Simulation summary

At the RS-DDH level, monoclinic C34H16 in P21/c ((001) plane strained biaxially by -0.75%) shows a calculated bandgap of 2.65 eV.

According to r2SCAN meta-GGA, monoclinic Al4AsN2P in Cm has an electronic DOS in a window of about ±0.2 eV centered on the Fermi energy of 0.060 states/eV per atom.

At the r²SCAN+D3(BJ) level, monoclinic MnO4Rh in P21 (remark: doubtful) shows a formation energy per atom of -1.32 eV/atom.

According to rVV10, rhombohedral In3Te4 in R-3m has a mean atomic volume of 32.4 Å3/atom.

According to DFT (PBEsol), CaNbNO2 in I4/mcm has a hole eff. mass (directional harmonic avg.) of 0.389 m_0.

At the revTPSS level, Sn4Se5 in I4/m shows an electronic DOS in a window of about ±0.2 eV centered on the Fermi energy of 0.497 states/eV per atom.

According to PET-MAD-S 1.6 (machine-learned potential), rhombohedral AgCa2Cl6Li in R3 ((0001) plane strained biaxially by +2%) has an elastic strain energy of 2.707 meV per atom and an average in-plane stress (tensile positive) of 0.861 GPa.

At the r2SCAN meta-GGA level, Au2HgGeTe2S2 in C2 (remark: doubtful: this method may have relaxed the cell to another structure than the given one) shows a mean atomic volume of 28.5 Å3/atom.

At the r²SCAN+rVV10 level, ZrSeTe in P3m1 (-2.4% biaxial strain in the (0001) plane) shows a mean atomic volume of 27.3 Å3/atom.

At the r2SCAN meta-GGA level, tetragonal Ga2In4LaPt in P4/mmm ((001) plane strained biaxially by +1.5%) shows a mean atomic volume of 23.2 Å3/atom.

According to r2SCAN meta-GGA, monoclinic K2O6TiZr in Cm (+1.6% axial strain in the [100] direction) has an elastic strain energy of 1.100 meV per atom and an axial stress under uniaxial loading (tensile positive) of 1.639 GPa.

According to PBEsol+DMFT, tetragonal In3MnNi2 in P4/mmm has a max. long-lived d moment (PM state) of 3.439 μ_B and a maximum equal-time d-shell moment of 3.594 μ_B.

At the DFT (PBEsol) level, orthorhombic AgHfIr in Cmcm shows a formation energy per atom of -0.46 eV/atom.

At the HLE17 level, SiO2 in Cc (+3% shear strain between [010] and [001]) (remark: doubtful) shows a hole eff. mass (directional harmonic avg.) of 2.479 m_0.

At the SevenNet-l3i5 (machine-learned potential) level, YIrAl in P-62m shows a c44 of 27.39 GPa, a polycrystalline Poisson's ratio ν (Hill average) of 0.420, a longitudinal sound speed in the polycrystalline material of 4.115 km s⁻¹, a vt (polycrystal) of 1.526 km s⁻¹ and a ΘD (elastic) of 191.8 K.

According to r2SCAN meta-GGA, KNaBeGeCl6 in R3 (+2% biaxial strain in the (0001) plane, other dimensions held) (remark: doubtful) has a hole eff. mass (directional harmonic avg.) of 5.166 m_0.